First-principles data

Task: estimate the r²SCAN+SOC result for Sc on the Pt site (Sc_Pt) in Al1 Cu1 Pt2 (P4/mmm, tetragonal) (sublattice concentration 1/16).
Answer: mean density of states in a window of roughly ±0.4 eV centred on EF 0.279 states/eV per atom

Task: estimate the r2SCAN result for Nb on the W site (Nb_W) in Lu1 O4 W1 (P2/c, monoclinic) (sublattice concentration 1/4).
Answer: mean density of states in a window of roughly ±0.4 eV centred on EF 0.372 states/eV per atom